Computed values

GaP, N substituting for P paired with S substituting for P, charge +1, atom: S with 4 Ga at 2.43 to 2.52 Å, part of the defect
functional: PBEsol ΔSCF on r2SCAN geometries
remark: such values missed their lab check, which had only other elements; one k-point can split like atoms by about 0.3 eV
S 2p core-level shift with respect to S_P in the +1 charge state: -0.08 eV

Ge, substitutional S atom paired with a F interstitial defect, at the measured lattice, charge -1, atom: S with 2 Ge at 2.28 Å and 1 F at 2.78 Å, part of the defect
functional: r2SCAN ΔSCF
remark: such values missed their lab check, which had only other elements; one k-point can split like atoms by about 0.3 eV
S 2p core-level shift with respect to S_Ge in the 0 charge state: -1.00 eV
S 2p BE shift due to initial-state effects, relative to the S-on-Ge defect at q = 0: -1.14 eV
final-state contribution to the S 2p core-level shift relative to S on the Ge site in charge state 0: 0.14 eV

baddeleyite-type HfO$_2$, S substituting for O paired with Y substituting for Hf, charge +3, on the O site with 3 Hf at 2.04 to 2.14 Å, atom: S with 3 O at 1.64 to 2.02 Å, 3 Hf at 2.52 to 3.03 Å and 1 Y at 3.09 Å, part of the defect
functional: HSE06 ΔSCF on r2SCAN geometries
remark: such values missed their lab check, which had only other elements
S 2p core-level shift with respect to S_O in the 0 charge state: 5.93 eV

molybdenite (MoS$_2$) (P6$_3$/mmc), F substituting for S paired with Nb substituting for Mo, 2H polytype, at the measured lattice, charge 0, atom: S with 2 Mo at 2.41 to 2.42 Å and 1 Nb at 2.43 Å, 2.4 Å from the defect
functional: HSE06 ΔSCF on r2SCAN geometries
remark: such values missed their lab check, which had only other elements
change in sulfur 2p binding energy from its perfect-crystal value: -0.24 eV

α-quartz SiO$_2$, S substituting for O paired with Zr substituting for Si, charge +2, atom: S with 1 O at 1.78 Å, 1 Si at 2.15 Å and 1 Zr at 3.02 Å, part of the defect
functional: r2SCAN ΔSCF
remark: such values missed their lab check, which had only other elements
S 2p core-level shift with respect to S_O in the 0 charge state: 3.60 eV
S 2p BE shift due to initial-state effects, relative to the S-on-O defect at q = 0: 3.66 eV
final-state contribution to the S 2p core-level shift relative to S on the O site in charge state 0: -0.06 eV